## Ge2LaMgRh (I-4m2)
DFT (r2SCAN) results
density of states within about 0.2 eV of the Fermi energy: 0.393 states/eV per atom
directionally averaged bare plasma frequency: 3.322 eV
intraband plasma energy for polarisation parallel to the basal plane: 3.393 eV
ρ_0λ averaged over transport directions: 22.45 10⁻¹⁶ Ω m²
product of resistivity and electron mean free path in the ab plane: 22.62 10⁻¹⁶ Ω m²
(ρλ)_c: 22.12 10⁻¹⁶ Ω m²

## MoV6 (R-3), under biaxial strain of -3% in the (0001) plane
DFT (PBEsol) results
density of states within about 0.2 eV of the Fermi energy: 1.373 states/eV per atom

## Hf2CoSn3 (Cmmm)
WC results
density of states within about 0.2 eV of the Fermi energy: 0.852 states/eV per atom

## RhCu2Ga (P4/mmm), +3% uniaxial strain along [110], other dimensions held
DFT (LDA) results
density of states within about 0.2 eV of the Fermi energy: 0.236 states/eV per atom
mean magnitude of the group velocity on the Fermi surface: 6.489 10⁵ m/s
energy relative to the unstrained structure: 10.78 meV atom⁻¹
uniaxial stress σ (positive in tension): 9.090 GPa